Simulation summary

Formula & Case & Theory & Remark & Result \\
\hline
α-cristobalite SiO2(101) with 4.9 single silanols per nm² & band of the O-H stretch of hydrogen-bonded OH bonded to Si (the 2nd highest in wavenumber of 3 such; one mode per cell) at the reacting site after the step O-H* + Si(nPr)(OMe)3 → O-Si(OMe)3* + C3H8, 1.6 nm² cell & rev-vdW-DF2 & such values missed their lab check in r2SCAN+rVV10; the product may have lower forms & harmonic wavenumber 3431 cm-1 \\
O/Ir(111) at θ = 1/4 ML, fcc hollow sites, (2×2) & band of the skeletal bend at C bonded to three C and Pt (mixed with the Pt-C stretch of CH bonded to two C, Ir and Pt; the lower in wavenumber of 2 such; one mode per cell) at the reacting site after the step Pt(MeCp)Me3 → C9H15Pt* + H* (Pt(MeCp)Me3 dissociates at a C-H bond of the ring's methyl), lateral cell size 1.0 nm² & r2SCAN+rVV10 & such values missed their lab check in r2SCAN+rVV10; the product may have lower forms & harmonic wavenumber 378 cm-1; harmonic wavenumber with D in place of H 363 cm-1 \\